* ordered Ge0.5Si0.5O2 (P21, #4), -3.6% (100) biaxial strain, out-of-plane dimension fixed: TPSS mean electron effective mass 0.57 electron masses